Computed values

When Mn diffusion along the Σ3 (111)[1-10] symmetric tilt grain boundary in bcc Mo is calculated with RPBE (remark: the same calculation in r2SCAN missed its lab check), the segregation energy from its most stable site in bulk Mo (negative if bound) is -0.83 eV.